Simulation summary

NiSeS [R-3m], sheet, 2 layers by r2SCAN+D3(BJ) => average nearest-neighbor distance 2.313 Å, distance between the outermost atomic planes 16.91 Å